Sr3Ir2O7 (space group P2/c, No. 13) was studied in r²SCAN+rVV10, where its magnetic moment equals 0.00 μB per atom.
Within HSE06, MgCrO4 (space group C2/m, No. 12) is found to have a magnetic moment of 0.00 μB per atom.